compound  symmetry  functional  occupation n_3p per S atom  S 3p-band center vs. VBM (occupied states) [eV]  occupation n_5p per I atom  I 5p-band center vs. VBM (occupied states) [eV]
monoclinic C$_{12}$H$_{11}$IN$_2$S  Cc  r2SCAN+rVV10  3.7  -4.59  5.8  -0.23